DFT results

HfTa5N6 (P-6m2) by r2SCAN meta-GGA → N(E) within ~0.4 eV of E_F 0.192 states/eV per atom